First-principles data

lanthanum zinc nitride (LaZn3N3) (space group P6_3/m, hexagonal) by r2SCAN meta-GGA -> m_e* 0.35 mₑ
CdZn2TeO6 (space group R3) by r2SCAN meta-GGA -> m_e* 0.24 mₑ
B8 MgTe by r²SCAN+rVV10 -> m_e* 0.30 mₑ
Zn4In2O7 (space group P63/mmc) by r2SCAN meta-GGA -> m_e* 0.22 mₑ
copper scandium telluride (CuScTe2) (space group P3m1, trigonal) by r²SCAN+rVV10 -> m_e* 0.66 mₑ
thallium bismuth sulfide (TlBiS2) (space group P6_3/mmc, hexagonal) by r2SCAN meta-GGA -> m_e* 0.22 mₑ
thallium tin sulfide (Tl2Sn2S3) (space group C2/c, monoclinic) by r2SCAN meta-GGA -> m_e* 0.34 mₑ
CaMg4Sb2Te2 (space group R-3m, rhombohedral) by r2SCAN meta-GGA -> m_e* 0.39 mₑ